Simulation summary

compound & symmetry & functional & formation energy from the elements [eV atom⁻¹] \\
\hline
ordered CoBr1.5I0.5 & #187 & SevenNet-0 (machine-learned potential) & -0.13 \\
Hf4NbC5 & #166 & DFT-PBE & -0.93 \\